Within r2SCAN+SOC, the As(Se) defect in TaMoS₃Se (No. 160) (substituted fraction x = 1/4) is found to have a density of states within about 0.4 eV of the Fermi level of 0.510 states/eV per atom.